DFT results

Formula	Symmetry	System	Method	Remark	net spin moment [μB per atom]
NpOSe	P4/nmm, #129	-	r2SCAN	-	1.00
MnPtS4	P2/m, #10	-	r2SCAN+rVV10	-	0.50
Co5InAl4	P4/mmm	(101) surface, 5.6 Å film	HSE06	-	0.67
KMnO5Y2	Immm, #71	-	HSE06	-	0.44
(100) CoNi2W surface	I4/mmm, #139	film thickness 5.2 Å	r2SCAN	-	0.41
FeAl	Imma	(001) surface, 16.3 Å film	PBEsol	-	0.88
CaCu3GeO12Si3	R-3, #148	-	r2SCAN	-	0.15
AlMnTe4	P2/m, #10	2D form, 2 ML	LDA (VWN)	-	0.46
(110) FeMnTa2 surface	P4/mmm, #123	film thickness 6.4 Å	r2SCAN	-	0.63
CrNbS5	P21/m, #11	2D form, 1 ML	rVV10	-	0.35
MnPdNiGa	I-4m2	(100) surface, 9.5 Å film	PBEsol	-	1.04
(100) Au2GdSi2 surface	I4/mmm, #139	film thickness 6.3 Å	PBEsol	-	1.40
Co2Cu5	I4/mmm, #139	-	r2SCAN+rVV10	-	0.52
(0001) Co2Rh7 surface	P-31m, #162	film thickness 12.8 Å	optB86b-vdW	not the ground state	0.63
(100) B2Ba2CoO6 surface	C2/m, #12	film thickness 12.5 Å	r2SCAN	not the ground state	0.27
(110) Al5Co4Pt surface	P4/mmm, #123	film thickness 4.0 Å	optB86b-vdW+SOC	doubtful	0.25
Ru5Co2	R-3m	-	PBEsol	-	0.45
infinite-layer CaFeO2	P4/mmm, #123	-	r2SCAN+SOC	-	1.00
Co3NiAg2Al6	I4mm	-	PBEsol	-	0.07
FMnSe	P3m1, #156	2D form, 3 ML	HSE06	-	1.33
TiMnGaC	P63mc	-	PBEsol	doubtful	0.16
Ba2TbNbO6	I4/m	-	r2SCAN+SOC	-	0.60
(11-20) AuNiPd2 surface	R-3m, #166	film thickness 8.3 Å	HSE06	doubtful: the cells may be in different spin or electronic states, so their differences needn't come from the stated change	0.43
(100) CuGe2O7Sr2 surface	P-421m, #113	film thickness 8.3 Å	r2SCAN	-	0.08
F6MgMo	C2/m, #12	-	LDA	-	0.25
Sc2Co3In	P63/mmc	-	PBEsol	doubtful	0.34
MnFe2Ni3	Amm2	-	BEEF-vdW	-	1.60
(001) MnO4Ti surface	P2/c, #13	film thickness 4.9 Å	PBEsol	not the ground state	0.50
CrTiHfN3	P3m1	-	HSE03	not the ground state	0.35
Al3Co4Mn	R-3m, #166	-	PBEsol	-	0.52
Ce2O2S	P-3m1	(11-20) surface, 7.8 Å film	PBEsol	-	0.39
(100) AsFe2Ni surface	I4/mmm, #139	film thickness 3.5 Å	PBEsol	-	1.48